Computed values

formula, theory, remark, energy at the lower step edge relative to the terrace [eV]
isolated Ag adatom at the A-type step (square microfacet) of Ni(111), r2SCAN+rVV10, -, -0.632
single Ti adatom at a close-packed step of Ta(110), r2SCAN+rVV10, functionals disagree on its spin; the slab's magnetism may be an artefact, -0.898
one W adatom at the triangular-microfaceted B step of the Al(111) surface, RPBE, "the adatom is metastable, as it's lower once it enters or rearranges the surface; the adatom is partly embedded, or the surface buckles under it", -1.786
single Cu adatom at a close-packed step of V(110), RPBE, the program warned about an electronic state, -0.262
a single Rh adatom at an A step (with a square microfacet) of Re(0001), RPBE, -, -1.037
a single Pd adatom at a close-packed step of Ir(100), r2SCAN+rVV10, -, -0.272
one Sn adatom at the triangular-microfaceted B step of the Rh(111) surface, RPBE, -, -0.604
a single Sn adatom at a B step (with a triangular microfacet) of Ag(111), RPBE, "the adatom is metastable, as it's lower once it enters or rearranges the surface", -0.532